BiSb3Se6, freestanding sheet, +1.5% biaxial strain in its plane | HSE06@PBE | calculated VBM–CBM gap 0.89 eV
Ba3WO6 (tribarium tungstate) (#225) | PET-MAD-S 1.6 (machine-learned potential) | V/N 17.3 Å^3/atom
Ba2Zr2Ti3O12 (#148) | vdW-DF-cx (remark: doubtful: it includes the strain energy of another functional's geometry) | formation enthalpy -3.50 eV atom⁻¹
ordered Ge1.5Si1.5N4 (#6), +1.5% biaxial strain in the (100) plane | PBE+D3(BJ) | calculated VBM–CBM gap 2.97 eV